amorphous InGaZnO4 of low density (4.75 g/cm³), O atom (bonded to 2 In, 1 Ga and 1 Zn; 2.94 Å from the defect) at an O vacancy (charge 0; the missing O was bonded to 2 In and 1 Zn; nearest metals In at 1.8 Å, Zn at 2.2 Å, In at 2.5 Å, Ga at 3.3 Å and In at 3.6 Å)
functional: HSE06 on r2SCAN geometries
remark: such values missed their lab check; a learned potential made the glass; includes a lasting rearrangement of the glass
¹⁷O C_Q: 3.37 MHz